[G0W0 with the Bethe-Salpeter equation (from r2SCAN)] natroxalate (Na2C2O4): computed optical gap by G0W0 and the Bethe-Salpeter equation = 4.21 eV, energy of the lowest direct exciton by G0W0 and the Bethe-Salpeter equation = 4.21 eV, computed binding energy of the exciton that the optical gap counts = 3.33 eV